CoNi2B3 [C2/m], at 1.5 GPa / LDA / cell volume per atom 7.5 A^3/atom
RuCoSi<sub>4</sub> [R-3m] / GGA-PBE / cell volume per atom 14.0 A^3/atom